At the r2SCAN level, TaNb3B3C (space group Cm) (remark: doubtful: the cell and its end members may not have kept one structure) shows an enthalpy of mixing ΔH_mix from the Cm end members TaNb3B4 and TaNb3C4 of 195.5 meV/atom.